Simulation summary

(cyclopentadienyl)trimethoxohafnium adsorbed on a full inhibitor layer of acetic acid (bound by AcOH + NH2* → C2H3O2* + NH3; 4.3 per nm²) on a-Si3N4 slab terminated by NH2 (4.3 nm⁻²) and NH (4.3 nm⁻²) (supercell area of 1.16 nm²) was studied in rev-vdW-DF2//r2SCAN+rVV10 (remark: not checked against measurements; one patch of a glass that a learned potential made; the slab has a lower form), where its molecular adsorption energy (negative if bound) equals -0.60 eV.

C6H6 adsorbed on a-SiO2 with a surface OH coverage of 4.1 per nm² (supercell area of 1.45 nm²) was studied in rev-vdW-DF2//r2SCAN+rVV10 (remark: not checked against measurements; one patch of a glass that a learned potential made; the slab has a lower form), where its molecular adsorption energy (negative if bound) equals -0.61 eV.

MoCl5 adsorbed on a full inhibitor layer of acetylacetone (enol) (bound by Hacac → C5H7O2* + ½ H2; 2.7 per nm²), less one molecule per cell, on clean tungsten (110) surface (supercell area of 1.48 nm²) was studied in r2SCAN+rVV10 (remark: not checked against measurements), where its molecular adsorption energy (negative if bound) equals -6.77 eV.

Within r2SCAN+rVV10, tetrakis(dimethylamido)hafnium adsorbed on a full inhibitor layer of acetic acid (bound by AcOH + OH* → C2H3O2* + H2O; 5.4 per nm²), less one molecule per cell, on a-Al2O3 with a surface OH coverage of 7.2 per nm² (supercell area of 1.11 nm²) (remark: not checked against measurements; one patch of a glass that a learned potential made; the reference layer relaxed to a lower form; the slab has a lower form) is found to have a molecular adsorption energy (negative if bound) of -1.06 eV.

MoO2Cl2 adsorbed on Si(110), with one H on each top Si atom (1.25 nm² cell) was studied in rev-vdW-DF2//r2SCAN+rVV10 (remark: not checked against measurements), where its molecular adsorption energy (negative if bound) equals -0.32 eV.

Tetrakis(dimethylamido)hafnium adsorbed on a full inhibitor layer of butanethiol (bound by BuSH → C4H9S* + ½ H2; 6.1 per nm²) on bare Co(0001) (1.47 nm² cell) was studied in r2SCAN+rVV10 (remark: not checked against measurements), where its molecular adsorption energy (negative if bound) equals -0.52 eV.

Within ωB97M-V//r2SCAN+rVV10, (tert-butyl)(dimethylamino)dimethylsilane adsorbed on amorphous HfO2 with 6.7 OH per nm² (1.19 nm² cell) (remark: not checked against measurements; one patch of a glass that a learned potential made) is found to have a molecular adsorption energy (negative if bound) of -1.23 eV.

Tricarbonyl(trimethylenemethane)ruthenium adsorbed on a full inhibitor layer of HCOOH (bound by HCOOH → CHO2* + ½ H2; 5.6 per nm²), less one molecule per cell, on pristine TiN(100) (supercell area of 1.78 nm²) was studied in rev-vdW-DF2//r2SCAN+rVV10 (remark: not checked against measurements), where its molecular adsorption energy (negative if bound) equals -0.84 eV.

Tetrakis(dimethylamido)hafnium adsorbed on a full inhibitor layer of butanoic acid (bound by nPrCOOH → C4H7O2* + ½ H2; 6.3 per nm²), less one molecule per cell, on clean ruthenium (0001) surface (supercell area of 1.57 nm²) was studied in r2SCAN+rVV10 (remark: not checked against measurements), where its molecular adsorption energy (negative if bound) equals -0.61 eV.

(2,4-dimethylpentadienyl)(ethylcyclopentadienyl)ruthenium adsorbed on clean molybdenum (110) surface (supercell area of 1.12 nm²) was studied in r2SCAN+rVV10 (remark: crowded by its periodic images; the adsorbed molecule has a nearly broken bond), where its molecular adsorption energy (negative if bound) equals -3.97 eV.

MoCl5 adsorbed on a full inhibitor layer of bis(dimethylamino)dimethylsilane (bound by SiMe2(NMe2)2 + H* → SiC4H12N* + C2H7N; 2.0 per nm²), less one molecule per cell, on a-TiO2 with a surface OH coverage of 4.1 per nm² (supercell area of 1.46 nm²) was studied in optB88-vdW//r2SCAN+rVV10 (remark: not checked against measurements; one patch of a glass that a learned potential made), where its molecular adsorption energy (negative if bound) equals -1.55 eV.

Hf(NO3)4 adsorbed on a-Ta2O5 with a surface OH coverage of 4.7 per nm² (supercell area of 1.27 nm²) was studied in optB88-vdW//r2SCAN+rVV10 (remark: not checked against measurements; one patch of a glass that a learned potential made; the slab has a lower form), where its molecular adsorption energy (negative if bound) equals -2.43 eV.